DFT results

In experiments on Sc2O3 (bixbyite, Ia-3) at ambient pressure, the band gap is 6.3 eV.
Q: What does HSE06 give for Sc2O3 [R-3c] (at 2 GPa)?
A: The theoretical band gap is 6.09 eV.

When AlAs (F-43m) is measured, the electron mass is 0.35 m_e (zincblende, X minimum).
Q: What does WC give for zinc blende AlAs?
A: The mean electron effective mass is 0.31 m_e.